compound, space group, case, experiment, theory, remark, result
Ti8Al15Ge, C2, -, -, DFT (r2SCAN), -, lattice constant a 5.572 Å; lattice constant b 24.20 Å; lattice constant c 5.572 Å
In3Ga2N5, R3m, -, -, r²SCAN+rVV10, -, calculated widest gap near the Fermi level 0.302 eV; calculated gap between filled and empty levels 0.302 eV
TiIn2(100) slab, Cmmm, 8.5 Å thick, -, hybrid DFT (HSE06), -, density of states within about 0.2 eV of the Fermi level 0.443 states/eV per atom
Mg5PdZn2, Fmmm, -, -, v2-sregTM, -, density of states within about 0.4 eV of the Fermi level 0.313 states/eV per atom
AlB2-type chromium diboride, P6/mmm, "substitutional Sn impurity at the Cr site (Sn_Cr), Sn doping level: 5.56%", -, DFT (r2SCAN), -, density of states within about 0.4 eV of the Fermi level 0.341 states/eV per atom; spin polarisation near the Fermi level 55.40 %; net spin moment of the cell 36.03 μB; largest spin moment on one atom 2.229 μB
La2AgSn2, P4/mbm, "(100) surface, 11.4 Å film", -, PET-OMat-S (machine-learned potential), -, surface energy 0.82 J/m²
Cs3Cl2Br, P-3m1, "substitutional Se impurity at the Br site (Se_Br), 1 out of 4", -, DFT (r2SCAN), -, lattice constant a 5.013 Å; lattice constant c 12.42 Å; mean distance from the doped site to its 6 nearest neighbours 3.669 Å; change in volume per atom 0.397 %
ThSe2Cl2, C2/m, "ultrathin sheet, 1-layer", -, vdW-DF-cx, doubtful: it includes the strain energy of another functional's geometry, formation energy -1.62 eV per atom
TaMo, I4/mmm, -, -, BEEF-vdW, -, density of states within about 0.2 eV of the Fermi level 0.604 states/eV per atom
AlGa3S4I4, Cm, -, -, BEEF-vdW, -, electron effective mass 0.43 electron masses
Na2Li2CaBi2, R-3m, -, -, PET-OMAD-S (machine-learned potential), -, shear modulus (Hill average) 18.51 GPa; Young's modulus (Hill average) 44.09 GPa; elastic constant C11 54.45 GPa; elastic constant C12 10.48 GPa; elastic constant C13 11.50 GPa; elastic constant C33 40.04 GPa
stannic oxide (SnO2), P6222, -, SnO2 (P42/mnm): density 6.99 g/cm³, hybrid DFT (HSE06), -, density 3.658 g/cm³; mean distance to the nearest neighbour 1.919 Å; lattice constant a 6.000 Å; lattice constant c 6.583 Å; mean distance from Sn to its 4 nearest neighbours 1.919 Å
trirutile zinc tantalate, -, "substitutional Ir impurity at the Zn site (Ir_Zn), 1 out of 4", -, hybrid DFT (HSE06), doubtful, substitution energy 4.12 eV
CuAlGe, F-43m, -, -, DFT-PBEsol, -, density of states within about 0.4 eV of the Fermi level 0.260 states/eV per atom
Sc3RhCo2(101) slab, P4/mmm, 5.9 Å thick, -, MACE-MPA-0 (machine-learned potential), -, surface energy 1.92 J/m²
gadolinium(III) telluride (Gd2Te3), Pnma, "(100)-oriented surface, 11.9 Å thick", -, DFT-PBEsol, -, largest spin moment on one atom 6.972 μB